Simulation summary

AM05 predicts that TiMo [Cmmm] (-0.5% biaxial strain in the (001) plane) has a volume of 15.4 Å³ per atom.